DFT results

hexagonal PtAgZn6 [P-6m2]; GGA-PBEsol; mean atomic volume: 14.1 Å^3/atom
tetragonal HfZr3C4 [I4/mmm]; HSEsol; mean atomic volume: 12.6 Å^3/atom
stannite-type Cu2MnGeSe4; GGA-PBEsol; mean atomic volume: 21.6 Å^3/atom
SrPdH6 [R-3m]; OFR2; mean atomic volume: 10.0 Å^3/atom